We ran DFT-r2SCAN on Ru₆MoSi₆ in No. 191 and found that its formation energy per atom is -0.2 eV atom⁻¹.
We ran DFT (LDA) on δ2-MoN and found that its near-Fermi-level density of states (DOS, window half-width ≈ 0.2 eV) is 0.470 states/eV per atom and its ⟨vF⟩ is 6.926 10⁵ m/s.
When ZnCTe₂ in No. 160 (on the lattice of HgCTe2) is calculated with DFT (LDA), the near-Fermi-level density of states (DOS, window half-width ≈ 0.2 eV) is 0.409 states/eV per atom and the ⟨vF⟩ is 5.177 10⁵ m/s.
We ran DFT-PBE on PdNi₃Ge₂Si₂ in No. 6 (at 2.5 GPa) and found that its near-Fermi-level density of states (DOS, window half-width ≈ 0.2 eV) is 0.276 states/eV per atom.
When Na₂Si₂O₅ in No. 123 (+1% biaxial strain in the (100) plane) is calculated with DFT-PBE, the unit cell dimension c is 7.645 Å, the crystal density is 3.403 g/cm3, the nearest-neighbor distance averaged over all atoms is 1.877 Å, the shortest bond length from O to its first coordination sphere is 1.705 Å, the longest O–neighbour distance in the first coordination sphere is 1.752 Å and the perpendicular strain ε⊥ along the (100) normal is -2.734 %. When unstrained Na2Si2O5 (monoclinic, P21/c) is measured, the density is 2.6 g/cm³.
When Ag₄NBr in No. 215 is calculated with PET-OMat-S (machine-learned potential), the mean atomic volume is 25 Å^3/atom.
We ran DFT-PBEsol on MnCuB8 in C2/m (at 1.5 GPa) and found that its mean atomic volume is 8 Å^3/atom.
We ran MACE-MPA-0 (machine-learned potential) on LiOsPb2O6 in Fm-3m and found that its formation energy per atom is -1.4 eV atom⁻¹.
We ran GW (G0W0@PBE) on CaCl₂ in No. 225 and found that its computed Eg (direct) is 7.922 eV. In the lab, CaCl2 (Pnnm) shows a band gap of 10.5 eV (single crystal, XPS and quantum yield).
When CeYCo₆B₄ in No. 191 (+1.5% biaxial strain in the (0001) plane) is calculated with DFT-PBEsol, the lattice parameter along the a axis is 5.030 Å, the unit cell dimension c is 5.892 Å, the crystal density is 8.050 g/cm3, the nearest-neighbor distance averaged over all atoms is 2.207 Å, the shortest bond length from Y to its first coordination sphere is 2.904 Å and the longest Y–neighbour distance in the first coordination sphere is 2.946 Å.
We ran PBE+D3(BJ) on ordered Sn₀.₇₅Ge₀.₂₅S₂ in No. 10 (on the lattice of Sn3GeSe8) and found that its hole effective mass (harmonic mean over directions) is 0.460 m_e.
We ran DFT-PBEsol on ordered Zr₀.₅Ti₀.₅O₂ in No. 4 (remark: doubtful) and found that its conduction-band effective mass is 1.91 m_e.
When Y5InN6 in P2/m is calculated with DFT-PBE, the computed bandgap energy is 0.6 eV.
When PbHgS₂ in No. 160 is calculated with DFT (LDA), the mean atomic volume is 22 Å^3/atom.
When BaSrTi₂O₆ in No. 123 (-2.4% uniaxial strain along [100]) is calculated with DFT-PBEsol (remark: doubtful), the hole effective mass (harmonic mean over directions) is 1.151 m_e.
We ran DFT-PBEsol on Zr₂VCN₂ in No. 164 (remark: doubtful) and found that its computed bandgap energy is 0.0 eV.